{"formula": "Si-terminated NiSi2(111) slab with adsorbed cyclo[C(CH2CH3)(SiI2)CHCHCHCH]", "xc": "RPBE//rev-vdW-DF2", "remark": "the same calculation in rev-vdW-DF2 missed its lab check", "formation energy referenced to gas-phase CH4, SiH4, HI and H2 [eV]": 7.25}
{"formula": "monoclinic ZrO2", "case": "(C_O + C_O) complex, most stable configuration of each charge state", "xc": "DD-r2SCAN", "remark": "the supercell may bias an open shell's anisotropy; not checked against measurements", "P_min (q = +1, EF at VBM), lowest principal value of the elastic dipole tensor Pij (P > 0 for expansion) [eV]": -1.3, "elastic dipole P_mid (intermediate eigenvalue, positive for outward expansion of the crystal), charge +1, EF = VBM [eV]": 1.4, "largest eigenvalue of the defect force-dipole tensor at charge +1, with the Fermi level at the valence band edge (positive when the defect expands the lattice) [eV]": 8.0}
{"formula": "surface reaction MoO(CH3)Cl_ads → MoO(CH3)_ads + Cl_ads on single-crystal Mo(110)", "xc": "harmonic transition-state theory on rev-vdW-DF2", "remark": "this method missed its lab check on barriers", "log10 k_fwd (s⁻¹) at 200 °C": 11.0, "log10 k_fwd (s⁻¹) at 300 °C": 11.4, "log10 k_fwd (s⁻¹) at 400 °C": 11.7, "300 °C reverse rate constant per site at unit coverages, log10(k/s⁻¹)": 6.9}
{"formula": "the gas-phase reaction GeH3(NHMe) → GeH2 + MeNH2", "xc": "CCSD(T)//PBE0-D3(BJ)", "remark": "not checked against measurements", "enthalpy change of the reaction at 298 K [kJ/mol]": 148.3}